Calculations on Ba8NiCu2 [C2/m, #12] with r2SCAN+rVV10 yield a dNN(Cu–Cu) of 2.43 Å, a Ba–Ni nearest-neighbor distance of 2.99 Å and a Ba–Cu nearest-neighbor distance of 3.26 Å.
With r²SCAN, we obtain for the Mössbauer hyperfine parameters of 121Sb in Sc2Pd2BiSb [Pm, #6] a mean isomer shift δ with respect to InSb of 2.02 mm/s.
Calculations on TiIr6Zn5 [Immm, #71] with r²SCAN yield an average net Bader charge per Ti atom of 1.65 e, an average net Bader charge per Ir atom of -0.77 e and an average net Bader charge per Zn atom of 0.59 e.
With r2SCAN+rVV10, we obtain for K2Tl3NpS6 [C2/m] a computed smallest direct band-gap energy Eg,dir of 0.74 eV and a computed energy gap including spin-orbit interaction of 0.53 eV.
With r²SCAN, we obtain for Nb12SnSb3 [Pmmm] a mean Nb Bader volume of 17.0 Å3, a mean Sn Bader volume of 22.2 Å3 and a mean Sb Bader volume of 23.2 Å3.
With r2SCAN shifted to the HSE06 gap, we obtain for Rb2ZnPu3O12 [R-3m, #166] a refractive index extrapolated to infinite wavelength of 2.15, an ε∞ of 4.63, a refractive index n (λ = 589 nm) of 2.31, a static electronic birefringence of 0.089, a birefringence (λ = 589 nm) of 0.225 and a direct optical absorption onset E_onset at 1 μm⁻¹ of 2.69 eV.
Calculations on SrMgAg2Al [I-4m2, #119] with r²SCAN yield a reflectivity for light of wavelength 450 nm of 64 %, a reflectivity for light of wavelength 550 nm of 78 %, a reflectivity for light of wavelength 633 nm of 83 % and a reflectivity for light of wavelength 650 nm of 82 %.
Calculations on C5H12BaCl2O11P2 [C2/m] with r2SCAN+SOC yield a r²SCAN bandgap including SOC of 4.75 eV.
With r2SCAN+rVV10, we obtain for KPaAs2 [R-3m, #166] an atomic volume of 29.4 Å^3/atom.
Calculations on KAg2GaF6 [P2_1/c, #14] with r²SCAN yield a me* of 0.52 m_e.
With HSE, we obtain for Cs2TlF5 [C2/m, #12] a computed band-gap energy of 5.05 eV.
Calculations on Tl2CdF8 [C2/m, #12] with r²SCAN yield an enthalpy of formation of -2.11 eV atom⁻¹.